DFT results

## BeAg2GeO4 in Pc, #7
r2SCAN results
theoretical density: 6.29 g/cm³
E_compound − E_competing phases: 25 meV atom⁻¹
atomisation energy per atom: 4.54 eV per atom

## Nb3InO9 in P21, #4
r2SCAN results
theoretical density: 5.66 g/cm³
E_compound − E_competing phases: 58 meV atom⁻¹
atomisation energy per atom: 6.29 eV per atom

## α-cristobalite germanium oxide in P41212, #92
r2SCAN results
theoretical density: 3.94 g/cm³
E_compound − E_competing phases: 72 meV atom⁻¹
atomisation energy per atom: 4.93 eV per atom
observed: GeO2 (phase not stated): density = 4.228 g/cm³ (298 K); GeO2 (rutile, P42/mnm): cohesive energy = 340.9 kcal/mol

## Cu2RaO3 in Cmmm, #65
r2SCAN+U results
theoretical density: 7.00 g/cm³
E_compound − E_competing phases: 14 meV atom⁻¹

## Mn2Mg3O7 in Cmc21, #36
r2SCAN+U results
theoretical density: 4.32 g/cm³
E_compound − E_competing phases: 67 meV atom⁻¹

## Nb8InC4 in C2/m
r2SCAN results
theoretical density: 7.93 g/cm³
E_compound − E_competing phases: 38 meV atom⁻¹
atomisation energy per atom: 7.02 eV per atom
electronic density of states at the Fermi level N(EF): 0.45 per eV per atom

## HfSc5N4 in C2/m, #12
r2SCAN results
theoretical density: 5.47 g/cm³
E_compound − E_competing phases: 73 meV atom⁻¹
atomisation energy per atom: 6.25 eV per atom
electronic density of states at the Fermi level N(EF): 0.40 per eV per atom

## VTi2C3 in P-3m1, #164
r2SCAN results
theoretical density: 5.22 g/cm³
E_compound − E_competing phases: 15 meV atom⁻¹
atomisation energy per atom: 6.98 eV per atom
electronic density of states at the Fermi level N(EF): 0.35 per eV per atom